| compound | symmetry | system | method | result | measured |
|---|---|---|---|---|---|
| CaMgAg5 | I-4m2 | - | r2SCAN meta-GGA | density 7.24 g/cm³; energy above competing phases 2 meV/atom; cohesive energy 2.79 eV/atom; states at Fermi level 0.31 per eV per atom | - |
| 1T-platinum disulfide | - | - | r2SCAN+rVV10 | density 7.68 g/cm³; energy above competing phases -99 meV/atom; cohesive energy 4.54 eV/atom | density 7.85 g/cm³ (300 K), cohesive energy 4.25 eV per atom (heats of formation) |
| Tl3TaS4 | I-43m | - | r2SCAN+rVV10 | density 6.84 g/cm³; energy above competing phases -34 meV/atom; cohesive energy 4.25 eV/atom | - |
| inverse perovskite Nd3InN | - | - | r2SCAN+rVV10 | density 7.41 g/cm³; energy above competing phases -112 meV/atom; states at Fermi level 0.36 per eV per atom | - |
| thallium perrhenate (TlReO4) | P213 | no spin | r2SCAN meta-GGA | density 6.62 g/cm³; cohesive energy 5.14 eV/atom | TlReO4 (phase not stated): density 6.89 g/cm³ |
| Mg2SnP2 | P-3m1 | - | r2SCAN meta-GGA | density 3.47 g/cm³; cohesive energy 3.12 eV/atom | - |
| TbCo2Si2 | I4/mmm | - | r2SCAN meta-GGA | density 7.65 g/cm³; energy above competing phases -93 meV/atom; states at Fermi level 0.44 per eV per atom | - |
| Pb4ZnO5 | I-4 | - | r2SCAN meta-GGA | density 8.63 g/cm³; energy above competing phases 230 meV/atom; cohesive energy 3.79 eV/atom | - |